First-principles data

We ran PET-OMAD-S (machine-learned potential) on TiAgIn in P63/mmc (remark: without LO-TO splitting) and found that its highest phonon wavenumber at q = 0 (without LO–TO splitting) is 195 cm⁻¹.
We ran DFT-PBEsol on Sc4AgCu in P4/mmm, tetragonal (remark: without LO-TO splitting) and found that its highest phonon wavenumber at q = 0 (without LO–TO splitting) is 195 cm⁻¹.
We ran rVV10 on SnGeO3 in P21/c, monoclinic (remark: without LO-TO splitting) and found that its highest phonon wavenumber at q = 0 (without LO–TO splitting) is 724 cm⁻¹.
When Cu2CdSiSSe3 in Cm is calculated with DFT-PBEsol (remark: without LO-TO splitting), the highest phonon wavenumber at q = 0 (without LO–TO splitting) is 456 cm⁻¹.